| Crystal | Symmetry | Theory | Result |
|---|---|---|---|
| K2InTe2 | Cmc21 | r2SCAN+rVV10 | real part ε_1 of the complex permittivity for 633 nm light 5.7; imaginary permittivity ε″ at 633 nm 1.8 |
| Y5Sc5Sn6 | Amm2, orthorhombic | DFT-r2SCAN | Y 4d PDOS at E_F (states/eV/Y atom) 0.58; Sc 3d PDOS at E_F (states/eV/Sc atom) 0.86; Sn 5s PDOS at E_F (states/eV/Sn atom) 0.006; Sn 5p PDOS at E_F (states/eV/Sn atom) 0.062 |
| VOF3 | Pm, monoclinic | r2SCAN+rVV10 | shortest V–O distance 1.56 angstrom; shortest V–F distance 1.74 angstrom |
| Sc3RuB7 | Cmcm, orthorhombic | DFT-r2SCAN | reflectance (λ = 450 nm) 44 %; reflectance (λ = 550 nm) 43 %; reflectance (λ = 633 nm) 44 %; reflectance (λ = 650 nm) 44 % |
| Ca6MoO8 | I4/mmm, tetragonal | r2SCAN+U | shear elastic modulus 72.2 GPa; elastic modulus (E) 178 GPa; transverse contraction ratio 0.23; mass density 3.63 g/cc; bulk modulus −V(∂P/∂V) 111 GPa; universal anisotropy factor A_U 0.05 |
| Ni6IrZn | P4/mmm, tetragonal | DFT-r2SCAN | stiffness matrix element C11 298 GPa; stiffness matrix element C12 166 GPa; stiffness matrix element C13 175 GPa; stiffness matrix element C33 288 GPa; stiffness matrix element C44 141 GPa; stiffness matrix element C66 136 GPa |
| LaSeS | I4/mmm | DFT-r2SCAN | shortest La–S distance 2.93 angstrom; shortest Se–Se bond length 2.93 angstrom |
| SnSiSe4 | P-42c, tetragonal | r2SCAN+rVV10 | band gap pressure coefficient -65.4 meV/GPa; calculated volumetric deformation potential of the energy gap 1.87 eV; calculated rate of change of the minimum vertical gap with the natural logarithm of volume 1.14 eV; bulk modulus −V(∂P/∂V) 28.7 GPa |